Computed values

- HF on Ru(0001) with one hcp-hollow O per four surface Ru atoms in a (2×2) arrangement, adsorbed as the whole molecule, 0.99 per square nanometre: rev-vdW-DF2 (remark: not checked against measurements) adsorption energy, defined as E(adsorbate/surface) − E(surface) − E(free adsorbate) -0.39 eV
- RuO4 on partially silylated alpha-cristobalite SiO2(101) with 2.4 OSiMe3 and 2.4 OH per nm², adsorbed as the whole molecule, 0.61 per square nanometre: HSE06-D3//r2SCAN+rVV10 (remark: not checked against measurements; one of several forms of this termination; at best metastable, as a reacted form is lower in r2SCAN+rVV10) adsorption energy, defined as E(adsorbate/surface) − E(surface) − E(free adsorbate) -0.61 eV
- SiH4 on an initially clean (110) surface of GaSb, adsorbed as the whole molecule, 0.63 per square nanometre: HSE06-D3//r2SCAN+rVV10 (remark: the same calculation in r2SCAN+rVV10 missed its lab check) adsorption energy, defined as E(adsorbate/surface) − E(surface) − E(free adsorbate) -0.45 eV
- CH3CH(CH3)NCH2 on Ni/Si-terminated NiSi(111): rev-vdW-DF2 (remark: this method missed its lab check) energy of adsorption (negative = exothermic) -2.50 eV, formation energy w.r.t. CH4(g) + NH3(g) + H2(g) 1.67 eV
- TiBr3/γ-TiAl(110) (Al-terminated): r2SCAN+rVV10//rev-vdW-DF2 (remark: the same calculation in rev-vdW-DF2 missed its lab check; the energy of spin polarization is rev-vdW-DF2's; the slab's lower magnetic state isn't used) energy of adsorption (negative = exothermic) -2.78 eV, formation energy relative to Ti(s), HBr(g) and H2(g) -5.92 eV
- SnH4 adsorbed on the hydroxylated (0001) surface of α-Al2O3, with 15.3 bridging OH groups per nm², adsorbed as the whole molecule, 0.73 per square nanometre: HSE06-D3//r2SCAN+rVV10 (remark: not checked against measurements) adsorption energy, defined as E(adsorbate/surface) − E(surface) − E(free adsorbate) -0.49 eV
- aniline adsorbed on chlorinated monoclinic HfO2(-111), with 2.3 terminal Cl and 6.9 bridging Cl per nm², adsorbed as the whole molecule, 0.76 per square nanometre: ωB97M-V//r2SCAN+rVV10 (remark: not checked against measurements) adsorption energy, defined as E(adsorbate/surface) − E(surface) − E(free adsorbate) -0.73 eV
- atomic Cl adsorbed on fluorinated bixbyite In2O3(111), with 10.1 F per nm², 0.56/nm² coverage: HSE06-D3//r2SCAN+rVV10 (remark: not checked against measurements; distant slab atoms move, so it may depend on the cell's size; one of several forms of this termination) adsorption energy, defined as E(adsorbate/surface) − E(surface) − E(free adsorbate) -0.50 eV, adsorption energy E_ads, with ½ E(Cl2) as the adsorbate reference 0.81 eV
- otherwise bare GaAs(110) slab with adsorbed GaMe3, adsorbed as the whole molecule, 0.74 per square nanometre: ωB97M-V//r2SCAN+rVV10 (remark: the same calculation in r2SCAN+rVV10 missed its lab check; at best metastable, as a reacted form is lower in r2SCAN+rVV10) adsorption energy, defined as E(adsorbate/surface) − E(surface) − E(free adsorbate) -0.96 eV
- H2O on O-precovered Mo(110) (10.7 O/nm²), in-plane cell area 1.12 nm²: r2SCAN+rVV10//rev-vdW-DF2 (remark: the same calculation in rev-vdW-DF2 missed its lab check on clean surfaces; the layer rearranges into a lower form than its reference) energy of adsorption (negative = exothermic) -0.96 eV, ΔE_ads relative to the clean surface (positive = weaker adsorption) -0.16 eV
- Zr(NMe2)4 adsorbed on Si0.5Ge0.5(100), with OH on each dimer's Si and H on its Ge, on alternate sides of the row, adsorbed as the whole molecule, 0.82 per square nanometre: ωB97M-V//r2SCAN+rVV10 (remark: not checked against measurements; one random arrangement of the alloy; at best metastable, as a reacted form is lower in r2SCAN+rVV10) adsorption energy, defined as E(adsorbate/surface) − E(surface) − E(free adsorbate) -1.38 eV
- CH3Cl on the Si-terminated (021) facet of TiSi2 in the C49 structure (axis convention a < c < b): r2SCAN+rVV10//rev-vdW-DF2 (remark: the same calculation in rev-vdW-DF2 missed its lab check) energy of adsorption (negative = exothermic) -0.29 eV, formation energy w.r.t. CH4(g) + HCl(g) + H2(g) 0.66 eV